Simulation summary

transition-state theory on rev-vdW-DF2//r2SCAN+rVV10 run on amorphous SiO₂ surface with an OH density of 4.1 nm⁻², reaction O-H* + SiH2(NEt2)2 → O-SiH2(NEt2)* + HNEt2 (SiH2(NEt2)2 = bis(diethylamino)silane), A = 1.45 nm², P = 10 Pa (remark: this method missed its lab check on sticking probabilities; one patch of a glass that a learned potential made; the reference surface relaxed to a lower form; the slab has a lower form) finished: Arrhenius activation energy of the reaction from the adsorbed state (250 °C) = 0.36 eV, log10 of the rate constant of the reaction from the adsorbed state in s⁻¹ (250 °C) = 8.0, log10 of the reverse rate constant in s⁻¹ (250 °C) = 5.9, log10 of the reaction probability per collision (250 °C) = -1.7
transition-state theory on optB88-vdW//r2SCAN+rVV10 run on bare Cu(111) surface, reaction benzaldehyde → C7H5O* + H* (by C-H scission), A = 0.88 nm², P = 10 Pa (remark: r2SCAN+rVV10 missed its lab check on sticking probabilities) finished: Arrhenius activation energy of the reaction from the adsorbed state (250 °C) = 0.65 eV, log10 of the rate constant of the reaction from the adsorbed state in s⁻¹ (250 °C) = 7.8, log10 of the reverse rate constant in s⁻¹ (250 °C) = 10.0, log10 of the reaction probability per collision (250 °C) = -6.5
transition-state theory on rev-vdW-DF2//r2SCAN+rVV10 run on bare W(110) surface, reaction HfCp(NMe2)3 → C11H22HfN3* + H* (by C-H scission; HfCp(NMe2)3 = (cyclopentadienyl)tris(dimethylamido)hafnium) at a full inhibitor layer of methanethiol (bound by MeSH → CH3S* + ½ H2; 8.1 per nm²), less one molecule per cell,, A = 1.48 nm², P = 10 Pa (remark: not checked against measurements; an unconfirmed saddle; its electronic state is in doubt; the reference layer relaxed to a lower form; with estimated vibrations) finished: Arrhenius activation energy of the reaction from the adsorbed state (250 °C) = 2.21 eV, log10 of the rate constant of the reaction from the adsorbed state in s⁻¹ (250 °C) = -13.1
transition-state theory on ωB97M-V//r2SCAN+rVV10 run on a-Si₃N₄ with 4.3 NH₂/nm² and 4.3 NH/nm², reaction AlH3(NMe3) → AlH3* + NMe3 (AlH3(NMe3) = trihydrido(trimethylamine)aluminium), A = 1.16 nm², P = 10 Pa (remark: r2SCAN+rVV10 missed its lab check on sticking probabilities; its edge-sharing tetrahedra may be unusually reactive; one patch of a glass that a learned potential made; the saddle may be that of another motion; the slab has a lower form) finished: Arrhenius activation energy of the reaction from the adsorbed state (250 °C) = 0.42 eV, log10 of the rate constant of the reaction from the adsorbed state in s⁻¹ (250 °C) = 9.8, log10 of the reverse rate constant in s⁻¹ (250 °C) = 10.2, log10 of the reaction probability per collision (250 °C) = 0.0